bare α-Al2O3(0001), ordered monolayer of the thiol C10H5F17S (R-SH → RS* + H*, R = 1H,1H,2H,2H-perfluorodecyl, H* on a surface anion), 2.56 molecules per nm², 1 per cell by r2SCAN+rVV10 on rev-vdW-DF2 geometries (remark: this kind of calculation missed its lab check; such changes were mostly too negative) -> change in work function on coating (the step in the vacuum level, with no band bending) 0.14 eV
bare (-111)-oriented monoclinic HfO2 surface, ordered monolayer of the thiol C10H5F17S (R-SH → RS* + H*, R = 1H,1H,2H,2H-perfluorodecyl, H* on a surface anion), molecular coverage 3.44 nm⁻², 3 per periodic cell by optB88-vdW on rev-vdW-DF2 geometries (remark: this kind of calculation missed its lab check; such changes were mostly too negative; protons moved, so the layer isn't quite the equation's product) -> change in work function on coating (the step in the vacuum level, with no band bending) 0.08 eV
bare Cu(111), ordered monolayer of the phosphonic acid C6H6F9O3P (R-PO(OH)2 → RPO3H* + ½ H2, R = 1H,1H,2H,2H-perfluorohexyl), 3.04 molecules per nm², 1 per cell by r2SCAN+rVV10 on rev-vdW-DF2 geometries (remark: this kind of calculation missed its lab check; such changes were mostly too negative) -> change in work function on coating 0.34 eV
bare (0001)-oriented ruthenium surface, ordered monolayer of the phosphonic acid C2H7O3P (R-PO(OH)2 → RPO3H* + ½ H2, R = ethyl), molecular coverage 4.54 nm⁻², 2 per periodic cell by optB88-vdW on rev-vdW-DF2 geometries (remark: this kind of calculation missed its lab check; such changes were mostly too negative; noisy by about 0.05 eV) -> change in work function on coating -2.70 eV
bare anatase TiO2(101), ordered monolayer of the carboxylic acid C9H18O2 (R-COOH → RCOO* + H*, R = octyl, H* on a surface anion), 5.17 molecules per nm², 2 per cell by r2SCAN+rVV10 on rev-vdW-DF2 geometries (remark: this kind of calculation missed its lab check; such changes were mostly too negative) -> change in work function on coating (the step in the vacuum level, with no band bending) -1.06 eV
bare (110)-oriented molybdenum surface, ordered monolayer of the thiol C8H18S (R-SH → RS* + ½ H2, R = octyl), molecular coverage 3.58 nm⁻², 1 per periodic cell by r2SCAN+rVV10 on rev-vdW-DF2 geometries (remark: this kind of calculation missed its lab check; such changes were mostly too negative) -> change in work function on coating -1.67 eV
bare (110)-oriented tungsten surface, ordered monolayer of the thiol C10H5F17S (R-SH → RS* + ½ H2, R = 1H,1H,2H,2H-perfluorodecyl), molecular coverage 3.54 nm⁻², 1 per periodic cell by r2SCAN+rVV10 on rev-vdW-DF2 geometries (remark: this kind of calculation missed its lab check; such changes were mostly too negative) -> change in work function on coating -0.17 eV